DFT results

Task: estimate the r²SCAN result for an O vacancy (charge +1; the missing O was bonded to 1 In, 1 Ga and 2 Zn; nearest metals Ga at 1.8 Å, Zn at 2.1 Å, Zn at 2.1 Å, In at 2.7 Å and In at 3.2 Å) in InGaZnO<sub>4</sub> in the amorphous state (remark: not checked against measurements; a learned potential made the glass; this form is never the stable one in HSE06).
Answer: standard deviation of the full EPR spectrum due to In, Ga and H hyperfine splittings 49.7 mT, overall ESR hyperfine broadening from In, Ga and H nuclei (standard deviation σ, single dominant nucleus excluded) 10.2 mT and spin PR (fraction of the ~170-atom supercell) 0.054

Task: estimate the LAK on r2SCAN geometries result for an O vacancy holding one H (charge 0; as H on metal; the missing O was bonded to 3 Ga; nearest metals Ga at 1.7 Å, Ga at 1.8 Å, Ga at 2.4 Å, Ga at 3.0 Å and Ga at 3.2 Å) in Ga<sub>2</sub>O<sub>3</sub> in the amorphous state (remark: not checked against measurements; a learned potential made the glass; this form is never the stable one in HSE06).
Answer: standard deviation of the full EPR spectrum due to In, Ga and H hyperfine splittings 64.9 mT, overall ESR hyperfine broadening from In, Ga and H nuclei (standard deviation σ, single dominant nucleus excluded) 45.8 mT and spin PR (fraction of the ~180-atom supercell) 0.040